Calculated properties

We ran r2SCAN, of the electrons alone, at long wavelengths on AgVO3 (space group R3c) and found that its birefringence is 0.531 and its refractive index is 2.683.

When RbNbO3 (space group R3m) is calculated with HSE06, of the electrons alone, at long wavelengths, the birefringence is 0.140 and the refractive index is 2.060.

When tetragonal Rb$_{2}$CuRhBr$_{6}$ (space group I4/m, no. 87) is calculated with r2SCAN, of the electrons alone, the birefringence is 0.826 and the refractive index is 3.008.

When orthorhombic Ca$_{2}$MgN$_{2}$ (space group Cmc2$_{1}$, no. 36) is calculated with r2SCAN, of the electrons alone, at long wavelengths, the birefringence is 0.088 and the refractive index is 2.365.

We ran r2SCAN, of the electrons alone, at long wavelengths on hexagonal Ba$_{4}$OI$_{6}$ (space group P6$_{3}$mc, no. 186) and found that its birefringence is 0.007 and its refractive index is 1.961.

We ran r2SCAN, of the electrons alone, at long wavelengths on triclinic Zr$_{2}$Te$_{4}$O$_{11}$Cl$_{2}$ (space group P$\bar{1}$, no. 2) and found that its birefringence is 0.214 and its refractive index is 2.094.

We ran r2SCAN, of the electrons alone, at long wavelengths on orthorhombic Sr$_{2}$Si (space group Pnma, no. 62) and found that its birefringence is 0.105 and its refractive index is 3.530.

We ran r2SCAN, of the electrons alone, at long wavelengths on YOF (space group P-3m1) and found that its birefringence is 0.120 and its refractive index is 1.756. In the lab, YOF (orthorhombic) shows a refractive index of 1.76 (at 589 nm).

When orthorhombic Ca$_{5}$MgP$_{4}$ (space group Pmn2$_{1}$, no. 31) is calculated with r2SCAN, of the electrons alone, at long wavelengths, the birefringence is 0.052 and the refractive index is 2.705.

When monoclinic Be(N$_{3}$)Br (space group C2/m, no. 12) is calculated with r2SCAN, of the electrons alone, at long wavelengths, the birefringence is 0.247 and the refractive index is 1.704.

When orthorhombic K$_{2}$SiO$_{3}$ (space group Cmcm, no. 63) is calculated with r2SCAN, of the electrons alone, at long wavelengths, the birefringence is 0.020 and the refractive index is 1.547. Experiment gives K2SiO3 (phase not stated) a refractive index of 1.52 (at 589 nm, least principal value, 298 K).

We ran HSE06, of the electrons alone, at long wavelengths on monoclinic HgWO$_{4}$ (space group C2/c, no. 15) and found that its birefringence is 0.231 and its refractive index is 2.038.

We ran r2SCAN, of the electrons alone, at long wavelengths on tetragonal BaZrN$_{2}$ (space group P4/nmm, no. 129) and found that its birefringence is 0.052 and its refractive index is 2.609.

When triclinic La$_{17}$Sc$_{15}$O$_{48}$ (space group P$\bar{1}$, no. 2) is calculated with r2SCAN, of the electrons alone, at long wavelengths, the birefringence is 0.044.

When tetragonal NiSi$_{5}$P$_{4}$ (space group I$\bar{4}$, no. 82) is calculated with r2SCAN, of the electrons alone, at long wavelengths, the birefringence is 0.038 and the refractive index is 4.014.

We ran r2SCAN, of the electrons alone, at long wavelengths on NaAs4O6Br (space group C2/m) and found that its birefringence is 0.342 and its refractive index is 1.948.